Computed values

Task: estimate the HSE06 + Boltzmann transport with a constant relaxation time result for orthorhombic RuSb in Pnma (r2SCAN structure, axes b < a < c) (remark: the same calculation in r2SCAN missed its lab check on Hall coefficients for a constant mean free path; a component's sign depends on the scattering that is assumed).
Answer: ordinary R$_{H}$ (B ∥ a, B → 0, 295 K) 1.92 ×10⁻¹⁰ m³/C, ordinary low-field Hall coefficient R$_{H}$ for B ∥ b at 295 K (negative for electrons) -2.89 ×10⁻¹⁰ m³/C, R$_{H}$ (ordinary, B → 0, B ∥ c, T = 295 K, negative if electron-like) 0.667 ×10⁻¹⁰ m³/C and orientationally averaged weak-field ordinary Hall coefficient at 295 K -0.100 ×10⁻¹⁰ m³/C

Q: What does PBEsol + Boltzmann transport with a constant mean free path give for orthorhombic Ba$_{2}$Pd in Pnma (r2SCAN structure, axes b < a < c) (remark: the same calculation in r2SCAN missed its lab check; so anisotropic that a polycrystal's value can lie far from the mean)?
A: The ordinary R$_{H}$ (B ∥ a, B → 0, 295 K) is 7.72 ×10⁻¹⁰ m³/C, the ordinary low-field Hall coefficient R$_{H}$ for B ∥ b at 295 K (negative for electrons) is 8.11 ×10⁻¹⁰ m³/C, the R$_{H}$ (ordinary, B → 0, B ∥ c, T = 295 K, negative if electron-like) is 3.37 ×10⁻¹⁰ m³/C and the orientationally averaged weak-field ordinary Hall coefficient at 295 K is 6.40 ×10⁻¹⁰ m³/C.

Task: estimate the PBEsol + Boltzmann transport with a constant relaxation time result for cubic La$_{4}$As$_{3}$ in I-43d (r2SCAN structure) (remark: the same calculation in r2SCAN missed its lab check on Hall coefficients for a constant mean free path; without dispersion, so weakly bound layers or chains may lie too far apart; the mean Hall coefficient's sign depends on the scattering that is assumed).
Answer: ordinary low-field Hall coefficient R$_{H}$ at 295 K (negative for electrons) 2.11 ×10⁻¹⁰ m³/C

Q: What does PBEsol + Boltzmann transport with a constant relaxation time give for Ba-I (r2SCAN structure) (remark: the same calculation in r2SCAN missed its lab check on Hall coefficients for a constant mean free path; the structure isn't fully relaxed)?
A: The ordinary low-field Hall coefficient R$_{H}$ at 295 K (negative for electrons) is 10.8 ×10⁻¹⁰ m³/C.

Task: estimate the LAK + Boltzmann transport with a constant mean free path result for orthorhombic Mo$_{2}$NiB$_{2}$ (r2SCAN structure, axes a < b < c) (remark: the same calculation in r2SCAN missed its lab check).
Answer: ordinary R$_{H}$ (B ∥ a, B → 0, 295 K) 3.11 ×10⁻¹⁰ m³/C, ordinary low-field Hall coefficient R$_{H}$ for B ∥ b at 295 K (negative for electrons) -4.95 ×10⁻¹⁰ m³/C, R$_{H}$ (ordinary, B → 0, B ∥ c, T = 295 K, negative if electron-like) 3.61 ×10⁻¹⁰ m³/C and orientationally averaged weak-field ordinary Hall coefficient at 295 K 0.590 ×10⁻¹⁰ m³/C

Task: estimate the LAK + Boltzmann transport with a constant relaxation time result for B31 NiSi (r2SCAN structure, axes b < a < c) (remark: the same calculation in r2SCAN missed its lab check on Hall coefficients for a constant mean free path).
Answer: ordinary R$_{H}$ (B ∥ a, B → 0, 295 K) 1.08 ×10⁻¹⁰ m³/C, ordinary low-field Hall coefficient R$_{H}$ for B ∥ b at 295 K (negative for electrons) -3.03 ×10⁻¹⁰ m³/C, R$_{H}$ (ordinary, B → 0, B ∥ c, T = 295 K, negative if electron-like) 1.30 ×10⁻¹⁰ m³/C and orientationally averaged weak-field ordinary Hall coefficient at 295 K -0.213 ×10⁻¹⁰ m³/C

Task: estimate the r²SCAN + SOC + Boltzmann transport with a constant relaxation time result for Zr5Ir3 in P63/mcm (r2SCAN structure) (remark: the same calculation in r2SCAN missed its lab check on Hall coefficients for a constant mean free path; so anisotropic that a polycrystal's value can lie far from the mean).
Answer: ordinary R$_{H}$ (B ∥ a, B → 0, 295 K) -0.796 ×10⁻¹⁰ m³/C, R$_{H}$ (ordinary, B → 0, B ∥ c, T = 295 K, negative if electron-like) -48.4 ×10⁻¹⁰ m³/C and orientationally averaged weak-field ordinary Hall coefficient at 295 K -16.7 ×10⁻¹⁰ m³/C

Q: What does HSE06 + Boltzmann transport with a constant mean free path give for rock-salt LaBi (r2SCAN structure) (remark: the same calculation in r2SCAN missed its lab check; without dispersion, so weakly bound layers or chains may lie too far apart; its Fermi surface is small, so slight doping could change this greatly; the mean Hall coefficient's sign depends on the scattering that is assumed)?
A: The ordinary low-field Hall coefficient R$_{H}$ at 295 K (negative for electrons) is -38.2 ×10⁻¹⁰ m³/C.

Q: What does PBEsol + Boltzmann transport with a constant relaxation time give for orthorhombic Ca$_{4}$Ni$_{4}$Ge$_{3}$ in Cmcm (r2SCAN structure, axes a < b < c) (remark: the same calculation in r2SCAN missed its lab check on Hall coefficients for a constant mean free path; so anisotropic that a polycrystal's value can lie far from the mean)?
A: The ordinary R$_{H}$ (B ∥ a, B → 0, 295 K) is -12.8 ×10⁻¹⁰ m³/C, the ordinary low-field Hall coefficient R$_{H}$ for B ∥ b at 295 K (negative for electrons) is 1.56 ×10⁻¹⁰ m³/C, the R$_{H}$ (ordinary, B → 0, B ∥ c, T = 295 K, negative if electron-like) is 1.04 ×10⁻¹⁰ m³/C and the orientationally averaged weak-field ordinary Hall coefficient at 295 K is -3.40 ×10⁻¹⁰ m³/C.

Task: estimate the HSE06 + Boltzmann transport with a constant relaxation time result for C15 RbBi$_{2}$ (r2SCAN structure) (remark: the same calculation in r2SCAN missed its lab check on Hall coefficients for a constant mean free path; without dispersion, so weakly bound layers or chains may lie too far apart).
Answer: ordinary low-field Hall coefficient R$_{H}$ at 295 K (negative for electrons) -0.713 ×10⁻¹⁰ m³/C

Task: estimate the r²SCAN + Boltzmann transport with a constant mean free path result for orthorhombic SrPdGa$_{3}$ in Cmcm (r2SCAN structure, axes c < a < b) (remark: this method missed its lab check; a component's sign depends on the scattering that is assumed).
Answer: ordinary R$_{H}$ (B ∥ a, B → 0, 295 K) -0.066 ×10⁻¹⁰ m³/C, ordinary low-field Hall coefficient R$_{H}$ for B ∥ b at 295 K (negative for electrons) 0.161 ×10⁻¹⁰ m³/C, R$_{H}$ (ordinary, B → 0, B ∥ c, T = 295 K, negative if electron-like) -5.37 ×10⁻¹⁰ m³/C and orientationally averaged weak-field ordinary Hall coefficient at 295 K -1.76 ×10⁻¹⁰ m³/C

Q: What does LAK + Boltzmann transport with a constant relaxation time give for tetragonal BaAl$_{2}$Si$_{2}$ in I4/mmm (r2SCAN structure) (remark: the same calculation in r2SCAN missed its lab check on Hall coefficients for a constant mean free path; a component's sign depends on the scattering that is assumed)?
A: The ordinary R$_{H}$ (B ∥ a, B → 0, 295 K) is 9.69 ×10⁻¹⁰ m³/C, the R$_{H}$ (ordinary, B → 0, B ∥ c, T = 295 K, negative if electron-like) is -5.86 ×10⁻¹⁰ m³/C and the orientationally averaged weak-field ordinary Hall coefficient at 295 K is 4.51 ×10⁻¹⁰ m³/C.

Task: estimate the r²SCAN + Boltzmann transport with a constant relaxation time result for FeSi-type ZrSb (r2SCAN structure) (remark: this method missed its lab check on Hall coefficients for a constant mean free path; the mean Hall coefficient's sign depends on the scattering that is assumed).
Answer: ordinary low-field Hall coefficient R$_{H}$ at 295 K (negative for electrons) -0.478 ×10⁻¹⁰ m³/C

Q: What does LAK + Boltzmann transport with a constant mean free path give for rock-salt YP (r2SCAN structure) (remark: the same calculation in r2SCAN missed its lab check; its Fermi surface is small, so slight doping could change this greatly)?
A: The ordinary low-field Hall coefficient R$_{H}$ at 295 K (negative for electrons) is -39.8 ×10⁻¹⁰ m³/C.

Task: estimate the LAK + Boltzmann transport with a constant relaxation time result for hexagonal Na$_{2}$AuSn$_{3}$ in P6$_{3}$/mmc (r2SCAN structure) (remark: the same calculation in r2SCAN missed its lab check on Hall coefficients for a constant mean free path; the mean Hall coefficient's sign depends on the scattering that is assumed).
Answer: ordinary R$_{H}$ (B ∥ a, B → 0, 295 K) 10.8 ×10⁻¹⁰ m³/C, R$_{H}$ (ordinary, B → 0, B ∥ c, T = 295 K, negative if electron-like) 6.63 ×10⁻¹⁰ m³/C and orientationally averaged weak-field ordinary Hall coefficient at 295 K 9.42 ×10⁻¹⁰ m³/C

Q: What does r²SCAN + Boltzmann transport with electron-phonon scattering give for orthorhombic TaNiB in Cmcm (axes c < a < b) (remark: this method missed its lab check on Hall coefficients for a constant mean free path; so anisotropic that a polycrystal's value can lie far from the mean)?
A: The ordinary R$_{H}$ (B ∥ a, B → 0, 295 K) is 4.77 ×10⁻¹⁰ m³/C, the ordinary low-field Hall coefficient R$_{H}$ for B ∥ b at 295 K (negative for electrons) is 0.008 ×10⁻¹⁰ m³/C, the R$_{H}$ (ordinary, B → 0, B ∥ c, T = 295 K, negative if electron-like) is 2.26 ×10⁻¹⁰ m³/C, the orientationally averaged weak-field ordinary Hall coefficient at 295 K is 2.35 ×10⁻¹⁰ m³/C and the phonon-limited μ$_{H}$ at 295 K (from directional averages) is 12 cm²/Vs.